Calculated properties

SnO on PtSTe; r2SCAN+rVV10 with HSE06 band edges (remark: this method failed a lab check: barrier for holes); barrier height for holes going from PtSTe to SnO 1.20 eV
CdBr2 on Bi2Se3; r2SCAN+rVV10 with HSE06 band edges (remark: this method failed a lab check: barrier for holes); barrier height for holes going from Bi₂Se₃ to CdBr₂ 1.57 eV
MoTeS on Mo0.5W0.5S2; r2SCAN+rVV10 with HSE06 band edges (remark: this method failed a lab check: barrier for holes); barrier height for holes going from Mo₀.₅W₀.₅S₂ to MoTeS 0.141 eV
gallium selenide/SiH heterobilayer; r2SCAN+rVV10 with HSE06 band edges (remark: this method failed a lab check: barrier for holes); barrier height for holes going from SiH to GaSe 0.775 eV
tungsten ditelluride/tungsten disulfide heterobilayer; r2SCAN+rVV10 with HSE06 band edges (remark: this method failed a lab check: barrier for holes); barrier height for holes going from WS₂ to WTe₂ -1.09 eV
palladium diselenide/indium monoselenide heterobilayer; r2SCAN+rVV10 with HSE06 band edges (remark: this method failed a lab check: barrier for holes); barrier height for holes going from InSe to PdSe₂ -0.521 eV
Mo₀.₇₅W₀.₂₅Se₂/platinum disulfide heterobilayer; r2SCAN+rVV10 with HSE06 band edges (remark: this method failed a lab check: barrier for holes); barrier height for holes going from PtS₂ to Mo₀.₇₅W₀.₂₅Se₂ -1.29 eV
GeS on MoTeS; r2SCAN+rVV10 with HSE06 band edges (remark: this method failed a lab check: barrier for holes); barrier height for holes going from MoTeS to GeS -0.629 eV
BiOCl on InSe; r2SCAN+rVV10 with HSE06 band edges (remark: this method failed a lab check: barrier for holes); barrier height for holes going from InSe to BiOCl 1.71 eV
Mo₀.₇₅W₀.₂₅Te₂/tungsten disulfide heterobilayer; r2SCAN+rVV10 with HSE06 band edges (remark: this method failed a lab check: barrier for holes); barrier height for holes going from WS₂ to Mo₀.₇₅W₀.₂₅Te₂ -0.845 eV
Mo0.25W0.75Te2 on MoSi2N4; r2SCAN+rVV10 with HSE06 band edges (remark: this method failed a lab check: barrier for holes); barrier height for holes going from MoSi₂N₄ to Mo₀.₂₅W₀.₇₅Te₂ -1.22 eV
tin monoxide/Bi₂Te₂S heterobilayer; r2SCAN+rVV10 with HSE06 band edges (remark: this method failed a lab check: barrier for holes); barrier height for holes going from Bi₂Te₂S to SnO 0.517 eV
WSSe/WSeTe heterobilayer; r2SCAN+rVV10 with HSE06 band edges (remark: this method failed a lab check: barrier for holes); barrier height for holes going from WSeTe to WSSe 0.559 eV
tin disulfide/Mo₀.₇₅W₀.₂₅Se₂ heterobilayer; r2SCAN+rVV10 with HSE06 band edges (remark: this method failed a lab check: barrier for holes); barrier height for holes going from Mo₀.₇₅W₀.₂₅Se₂ to SnS₂ 1.82 eV
PtSeTe/BiITe heterobilayer; r2SCAN+rVV10 with HSE06 band edges (remark: this method failed a lab check: barrier for holes); barrier height for holes going from BiITe to PtSeTe -0.906 eV
platinum diselenide/MoTeSe heterobilayer; r2SCAN+rVV10 with HSE06 band edges (remark: this method failed a lab check: barrier for holes); barrier height for holes going from MoTeSe to PtSe₂ 0.0718 eV
Cu2WS4 on BiITe; r2SCAN+rVV10 with HSE06 band edges (remark: this method failed a lab check: barrier for holes); barrier height for holes going from BiITe to Cu₂WS₄ 0.535 eV
SnSb₂Te₄/phosphorene heterobilayer; r2SCAN+rVV10 with HSE06 band edges (remark: this method failed a lab check: barrier for holes); barrier height for holes going from phosphorene to SnSb₂Te₄ -0.336 eV
zirconium triselenide/phosphorene heterobilayer; r2SCAN+rVV10 with HSE06 band edges (remark: this method failed a lab check: barrier for holes); barrier height for holes going from phosphorene to ZrSe₃ 0.452 eV
Mo0.75W0.25Te2 on HfS2; r2SCAN+rVV10 with HSE06 band edges (remark: unreliable, as it has next to no gap; this method failed a lab check: barrier for holes); barrier height for holes going from HfS₂ to Mo₀.₇₅W₀.₂₅Te₂ -1.76 eV
germanium monosulfide/MgPSe₃ heterobilayer; r2SCAN+rVV10 with HSE06 band edges (remark: this method failed a lab check: barrier for holes); barrier height for holes going from MgPSe₃ to GeS -1.12 eV
zirconium disulfide/PtSeS heterobilayer; r2SCAN+rVV10 with HSE06 band edges (remark: this method failed a lab check: barrier for holes); barrier height for holes going from PtSeS to ZrS₂ 0.250 eV
palladium diselenide/molybdenum ditelluride heterobilayer; r2SCAN+rVV10 with HSE06 band edges (remark: this method failed a lab check: barrier for holes); barrier height for holes going from MoTe₂ to PdSe₂ 0.805 eV
MgCl2 on PdSe2; r2SCAN+rVV10 with HSE06 band edges (remark: this method failed a lab check: barrier for holes); barrier height for holes going from PdSe₂ to MgCl₂ 3.25 eV